TS1 for Al–O cleavage by H₃PO₄ in the Al₂O₃ cluster model AlCl₂(H₂O)-OAl(OH)₂(H₂O) in aqueous solution, 3 further explicit waters, etchant at 1 mol/L, a path on which the metal first binds the new group; at this point: Al-O forms by ωB97M-V/SMD//B3LYP-D4 → Al-O Wiberg bond order (bond to the leaving group) 0.47, intrinsic atomic orbital charge on the central Al 1.23 e, intrinsic atomic orbital charge on the leaving O -0.88 e, Al-O Wiberg bond order (forming bond) 0.14